AlH3(N(CH3)3) adsorbed on Al-terminated Al3Ti(110) precovered with 17.9 Ti per nm², surface cell area 1.4 nm²
functional: rev-vdW-DF2
remark: the program warned about an electronic state; an adsorbed state may be short-lived; it may split as it lands
work function shift upon adsorption: -0.67 eV
maximum harmonic vibrational wavenumber of the adsorbate: 3044 cm^-1

wurtzite AlN (#186), Ge-Li pair (Ge(Al)–Li(Al)), charge +1, spin 1, about C1 symmetry, nucleus: N with 3 Al at 1.89 to 1.90 Å and 1 Li at 2.30 Å, 3.45 Å from the atom with the most spin
functional: r2SCAN on HSE06 geometries
remark: the ground state is unsure
¹⁴N quadrupole coupling constant e²qQ/h: 4.89 MHz
net spin within the atom's Voronoi cell: 0.671 electrons

non-crystalline In–Ga–Zn oxide with [In]:[Ga]:[Zn] = 5:1:6, O atom (bonded to 2 In and 2 Zn; 3.00 Å from the defect) at interstitial H (charge -1; as H on metal; nearest metals Zn at 1.7 Å, Zn at 1.8 Å, Zn at 2.9 Å, Zn at 2.9 Å and In at 3.1 Å)
functional: LAK on r2SCAN geometries
remark: such values missed their lab check; a learned potential made the glass; usually not the lowest form at this charge; the sign means little, as η is near 1
oxygen-17 quadrupolar coupling C_Q: 2.54 MHz

monoclinic HfO2 (P21/c), Tc on Hf's site, charge 0, spin 3/2, about C1 symmetry, nucleus: O with 1 Tc at 1.93 Å and 2 Hf at 2.06 to 2.16 Å, 1.93 Å from the atom with the most spin
functional: DFT-HSE06
smallest-magnitude principal value of the ¹⁷O hyperfine tensor: -4.02 MHz
principal component of A(¹⁷O) with the second-largest magnitude: 5.91 MHz
¹⁷O principal hyperfine coupling constant (largest in magnitude): -6.10 MHz
core correction A1c to the ¹⁷O Fermi-contact hyperfine coupling: 3.85 MHz

an extra Ni atom in amorphous HfAl2O5, mean over cells' lowest sites
functional: HSE06 on r2SCAN geometries
remark: not checked against measurements; a learned potential made the glass
E(+3/+2) - E_VBM: 0.65 eV
E(+2/+1) - E_VBM: 3.41 eV
E(+1/0) - E_VBM: 4.34 eV
E(0/−1) - E_VBM: 4.51 eV

ZrO2:(Al,Ta) in the polar Pca2₁ phase, on 6.25% and 6.25% of cation sites respectively, (001) film, -2% biaxial strain, Zr28Al2Ta2O64 SQS cell, homogeneous polarization switching via the tetragonal phase
functional: r2SCAN+rVV10
mean displacement of the anion sublattice relative to the cation sublattice: 0.559 Å
path-averaged effective charge of an anion: -2.05 e

amorphous In-Ga-Zn oxide (In:Ga:Zn = 1:3:2), O atom (bonded to 1 In, 1 Ga and 2 Zn; 3.32 Å from the defect) at an O vacancy holding one H (charge +1; as H on metal; the missing O was bonded to 2 Ga and 1 Zn; nearest metals Ga at 1.8 Å, Ga at 1.9 Å, Zn at 2.2 Å, Ga at 2.9 Å and Zn at 3.4 Å)
functional: HSE06 on r2SCAN geometries
remark: such values missed their lab check; a learned potential made the glass
oxygen-17 quadrupolar coupling C_Q: 3.73 MHz

an extra Au atom in hydrogenated amorphous silicon nitride (SiN:H) with 20% H, charge +1, Fermi level at mid-gap, mean over cells' lowest sites
functional: DD-PBE0 on r2SCAN geometries
remark: not checked against measurements; the glass is a bond-switching model; the guest binds to a flaw of the glass in some cells
solution energy relative to an isolated Au atom: -1.50 eV

surface reaction NH3_ads → NH2_ads + H_ads on Rh(211) with 5.6 × 10¹⁴ cm⁻² of preadsorbed Cl, surface cell area 1.07 nm²
functional: RPBE//rev-vdW-DF2
remark: not checked against measurements
reaction energy with each species adsorbed separately: 0.82 eV

Ru (Fm-3m), in tension along [211], other stresses relaxed
functional: DFT-r2SCAN
remark: not checked against measurements; in r2SCAN an instability sets in before the peak
engineering tensile strain at peak stress: 19 %

bare (110)-oriented Mo, band of the wag of CH2 bonded to two Mo and O (one mode per cell) at the reacting site after the step OMe* → H2C=O* + H* (earlier: OMe is adsorbed alone), cell area 1.1 nm²
functional: r2SCAN+rVV10
remark: not checked against measurements; the product may have lower forms
integrated IR absorption intensity per cell, polarised along the surface normal: 0.2 km/mol

FeCl2 (bulk) (C2/m), etch reaction FeCl2(s) + 2 NH3(g) → FeCl2(NH3)2(g)
functional: r2SCAN+rVV10
total reaction energy per atom removed: -0.02 eV

RuTi (#221), vacancy-assisted Ta migration, starting pair Ta_Ru–V_Ru, lowest pair with Ta at Ti's site, elemental or spontaneous-vacancy rich limits, no competing compounds
functional: optB86b-vdW on r2SCAN geometries
remark: the same calculation in r2SCAN missed its lab check; an upper bound; diffusion in real samples may be far faster
Q with thermal equilibrium vacancies (Ru-rich limit): 6.75 eV
Q with thermal equilibrium vacancies (Ti-rich limit): 5.23 eV

densified vitreous SiO2, reaction Si-O + HCl → Si-Cl + H-O of one molecule with one Si-O bond, lowest identified by screening such bonds
functional: PBE0-D3(BJ) on r2SCAN+rVV10 geometries
remark: barely checked against measurements; the glass is a bond-switching model; probably about 0.2 eV too low, to judge by coupled cluster on molecules; a higher saddle may lie on the way
relative TS energy ΔETS (w.r.t. the gas-phase reactant and guest-free glass): 0.68 eV

gaseous MoCp, name: (cyclopentadienyl)molybdenum
functional: binary-encounter-Bethe (BEB) theory on G0W0 levels//ωB97X-D3(BJ)
remark: not checked against measurements
total electron-impact ionization cross section at 50 eV: 19.6 Å²
total electron-impact ionization cross section at 70 eV: 20.1 Å²
total electron-impact ionization cross section at 100 eV: 19.1 Å²
total electron-impact ionization cross section at 200 eV: 14.8 Å²
total electron-impact ionization cross section at 500 eV: 8.55 Å²
total electron-impact ionization cross section at 1000 eV: 5.15 Å²

bare Si0.5Ge0.5(100), with buckled dimers (p(2×2)), N atom (bonded to 2 C and Hf; one of 2 alike) of intact adsorbed Hf(NMe2)4, coverage 0.82 per nm²
functional: HSE06 ΔSCF on r2SCAN+rVV10 geometries
remark: not checked against measurements; one random arrangement of the alloy; a bond of the surface opens
N 1s ΔBE (ref.: N bound to 2 C and 1 Hf in gaseous Hf[N(CH3)2]4): -0.06 eV

BN (#194), hexagonal layered structure, (0001) plane sheared in [2-1-10], with the other stresses fully relaxed
functional: optB88-vdW
Cauchy shear stress τ under 12.2% shear deformation: 0.35 GPa
Cauchy shear stress τ under 13.1% shear deformation: 0.35 GPa
Cauchy shear stress τ under 14% shear deformation: 0.33 GPa
Cauchy shear stress τ under 17.5% shear deformation: 0.24 GPa

non-crystalline In–Ga–Zn oxide with [In]:[Ga]:[Zn] = 2:1:3, O atom (bonded to 2 In and 2 Zn; 3.69 Å from the defect) at interstitial H (charge -1; as a hydroxyl; nearest metals Zn at 2.1 Å, Zn at 2.3 Å, Zn at 2.4 Å, In at 2.5 Å and In at 2.7 Å)
functional: DFT-r2SCAN
remark: not checked against measurements; a learned potential made the glass; the structure isn't a minimum in HSE06; metals trap two of the electrons, and in HSE06 such forms are almost never as stable as charge +1; includes a lasting rearrangement of the glass; without the cell's charged background, about 0.2 eV higher per unit of positive charge; with the core hole its sign may differ
initial-state contribution to the O 1s binding energy shift from the average over O atoms in the defect-free film: -0.18 eV
defect-induced initial-state shift in the O 1s binding energy of the same atom: -0.14 eV

CoCl2 adsorbed on Si-terminated CoSi2(111) precovered with 5.4 CH3 per nm², 1.12 nm² cell
functional: rev-vdW-DF2
remark: the surface itself rearranges; the layer rearranges into a lower form than its reference
nearest-neighbour Co_ads–Si_surf distance: 2.26 Å
shortest Co-Co bond length at the adsorbate/surface interface: 2.66 Å
nearest-neighbour Cl_ads–Si_surf distance: 2.24 Å
maximum Co–Cl bond distance in the adsorbate: 2.40 Å

amorphous InGaZnO4, O vacancy holding one H (charge 0; as H on metal; the missing O was bonded to 1 In, 1 Ga and 2 Zn; nearest metals Ga at 2.0 Å, Zn at 2.2 Å, In at 2.3 Å, Zn at 2.4 Å and In at 3.5 Å)
functional: DFT-HSE06
remark: not checked against measurements; a learned potential made the glass; it may ionize in a larger cell
Eq − ½(E_(q−1) + E_(q+1)) (> 0: charge state q never stable): 0.92 eV

4H-SiC, As-F pair (As(Si)–F(C)), 4H polytype, charge +1, spin 1/2, on the hexagonal site of Si and the quasi-cubic site of C, about C1 symmetry, nucleus: C with 3 Si at 1.87 to 1.89 Å and 1 As at 2.00 Å, 4.96 Å from the atom with the most spin
functional: r2SCAN on HSE06 geometries
net spin within the atom's Voronoi cell: 0.056 electrons

amorphous Ga-Zn oxide (Ga:Zn = 1:5), O atom (bonded to 4 Zn at 1.94 to 2.16 Å), defect-free, quenched sample 7
functional: LAK on r2SCAN geometries
remark: such values missed their lab check; a learned potential made the glass
oxygen-17 quadrupolar coupling C_Q: 2.39 MHz

Mo3Si (#223), La substituting for Si (La(Si))
functional: DFT-r2SCAN
remark: not checked against measurements
dissolution energy of La with elemental bulk La and Si as reference states: 6.66 eV

H-covered Ge(001)-2×1, reaction Si2H6(g) + H* → Si2H5* + H2(g) (exchange with a surface group; the molecule's Si atom gives one of its own H atoms to the leaving group, and takes the surface's) at a surface Sn atom next to Ge, 2.56 nm² cell
functional: transition-state theory on ωB97M-V//r2SCAN+rVV10
remark: not checked against measurements
log₁₀ of the rate of crossing the barrier from the gas, per free site, in s⁻¹, at p = 1 Torr and T = 300 °C: -12.8
log₁₀ of the rate of crossing the barrier from the gas, per free site, in s⁻¹, at p = 1 Torr and T = 400 °C: -10.3
log₁₀ of the rate of crossing the barrier from the gas, per free site, in s⁻¹, at p = 1 Torr and T = 500 °C: -8.5
log10 k_ads→TS (k in s⁻¹) at 300 °C: -5.8
log10 k_ads→TS (k in s⁻¹) at 400 °C: -2.9
log10 k_ads→TS (k in s⁻¹) at 500 °C: -0.7

amorphous In-Zn oxide (In:Zn = 1:2), Zn atom (bonded to 4 O; 3.32 Å from the defect) at an O vacancy holding one H (charge -1; as H on metal; the missing O was bonded to 4 Zn; nearest metals Zn at 1.7 Å, Zn at 1.7 Å, Zn at 1.9 Å, Zn at 2.3 Å and Zn at 3.2 Å)
functional: HSE06 on r2SCAN geometries
remark: such values missed their lab check; a learned potential made the glass; it may ionize in a larger cell; metals trap two of the electrons, and in HSE06 such forms are almost never as stable as charge +1; the sign means little, as η is near 1
nuclear quadrupole coupling constant C_Q of ⁶⁷Zn: -27.8 MHz

the aqueous cleavage of the Ge-Si bond of Ge(SiH3)3-SiH3 (a cluster model of SiGe) by acid hydrolysis with H3O⁺, 3 further explicit waters, etchant at 1 mol/L, dissociative path
functional: B3LYP-D4/C-PCM
remark: this method missed its lab check; ωB97M-V's barriers for Ge and SiGe are far above those from measured etch rates
ΔG at 25 °C from the lower to the upper of the two points defining the ωB97M-V barrier: 207.6 kJ/mol

GaF3 (bulk) (R-3c), etch reaction GaF3(s) + 2 Hacnac(g) → GaF(acnac)2(g) + 2 HF(g) (acnac = 4-iminopent-2-en-2-olate)
functional: RPBE//r2SCAN+rVV10
remark: only r2SCAN+rVV10 has a lab check's verdict
total reaction energy per atom removed: 0.63 eV

Ga-Zn-O in the amorphous phase (Ga:Zn at. ratio 1:2), O atom (neighbours Ga at 1.86 Å (which has 4 O), Ga at 2.01 Å (5 O), Zn at 2.07 Å (4 O), Zn at 2.37 Å (4 O)), no defects, quench #3, broadening = 1 eV, energy calibrated to expt. ZnO peak
functional: r2SCAN with a full core hole
remark: not checked against measurements; a learned potential made the glass
oxygen K-edge photoabsorption cross section at peak 1 of 2: 1.36 Mb
peak absorption cross section at the oxygen K edge (2nd peak out of 2): 0.58 Mb

amorphous phase of GeSe2, one Xe atom, at the bottleneck in one periodic cell, closest contact 3.50 Å between Xe of the gas and Se of the glass, opening centred 2.17 Å from the nearest atom of the undisturbed structure
functional: rev-vdW-DF2 on r2SCAN+rVV10 geometries
remark: not checked against measurements; a learned potential made the glass; the top is approximate, as no saddle converged
ETS − E_gas for permeation (TS: highest point of the easiest path through the glass, gas: free-gas reference state): 0.73 eV
diffusion energy barrier ΔE_diff (top of the easiest pathway through the glass, with the lowest-energy site as zero): 1.05 eV

Sb_4 on β-Si3N4(10-10) (4.5 NH2 nm⁻² and 4.5 NH nm⁻²), adsorption only, no surface reaction
functional: HSE06+D3(BJ)//r2SCAN+rVV10
remark: the same calculation in r2SCAN+rVV10 missed its lab check
energy of the heaped or upright form relative to the flat-lying form: -1.05 eV

amorphous In-Ga oxide (In:Ga = 1:2), O atom (bonded to 1 In and 3 Ga; to 3 Ga without the defect; 3.13 Å from the defect) at an O vacancy with one H 4.3 Å away (charge +1; as H on metal; the missing O was bonded to 1 In and 2 Ga; the metals nearest to the vacant site are Ga at 1.9 Å, In at 2.0 Å, Ga at 2.3 Å, In at 2.9 Å and Ga at 3.5 Å)
functional: LAK on r2SCAN geometries
remark: such values missed their lab check; a learned potential made the glass
oxygen-17 quadrupolar coupling C_Q: -1.74 MHz

amorphous HfO2 on monolayer WSe2, Hf atom (bonded to 1 H at 1.87 Å and 6 O at 2.03 to 2.51 Å; bonded to the added H; 2.7 Å into the amorphous HfO2 from the interface) at interstitial H (charge -1; 1.2 Å into the amorphous HfO2 from the interface) in a stack
functional: PBEsol ΔSCF on HSE06+D3(BJ) geometries
remark: atoms' shifts narrowly missed their lab check; one small model of the interface; the frozen core made Hf's shifts 21% too large in test molecules
EB − ⟨EB⟩ for Hf 4f (average taken inside the amorphous HfO2 without the defect): -0.82 eV
initial-state (IS) core-level shift ΔEIS of Hf 4f, with the mean binding energy inside the defect-free amorphous HfO2 taken as zero: -0.73 eV
final-state term in ΔEB(Hf 4f), taking the interior mean of the defect-free amorphous HfO2 as zero: -0.09 eV